Computed values

According to r2SCAN+rVV10 with HSE06 band edges, a film of CuBr (110) [F-43m] on InGaP2 (100) [P-4m2] [zincblende (110)] (remark: not checked against measurements) has a valence offset (film less substrate) of -0.24 eV and a conduction offset (film less substrate) of 0.17 eV.